Q: What does harmonic transition-state theory on r²SCAN+rVV10//rev-vdW-DF2 give for the reaction Rh(cod)(Cp)* → Rh(cyclo[CCHCHCHCH])(cod)* + H* on Rh(211) precovered with 11.2 H per nm² (1.78 nm² cell, cod: 1,5-cyclooctadiene) (remark: the same calculation in rev-vdW-DF2 missed its lab check on clean surfaces' barriers; the slab's lower magnetic state isn't used; may be too fast, as any rise to the separated fragments isn't counted)?
A: The log10 γ (reaction probability per gas-phase collision with the surface, no blocking by the layer, 300 °C) is 0.0.

Q: What does harmonic transition-state theory on r²SCAN+rVV10//rev-vdW-DF2 give for the reaction HCOOH* → HCO* + OH* on Ru(10-15) precovered with 1.8 acac per nm² (1.69 nm² cell, acac: acetylacetonate) (remark: the same calculation in rev-vdW-DF2 missed its lab check on clean surfaces' barriers; any barrier to entering the layer is left out)?
A: The log10 γ (reaction probability per gas-phase collision with the surface, no blocking by the layer, 300 °C) is 0.0.

Q: What does harmonic transition-state theory on rev-vdW-DF2 give for the reaction MoOCl3* → MoOCl2* + Cl* on Mo(110) precovered with 7.1 CH3 per nm² (1.12 nm² cell) (remark: this method missed its lab check on clean surfaces' barriers; the barrier may be too high, as the path starts above the reactants' lowest state; the saddle has no imaginary mode on a rigid slab; the layer rearranges into a higher form than its reference, and a lower one may exist; an earlier saddle may be higher; may be too fast, as any rise to the separated fragments isn't counted)?
A: The log10 γ (reaction probability per gas-phase collision with the surface, no blocking by the layer, 300 °C) is 0.0.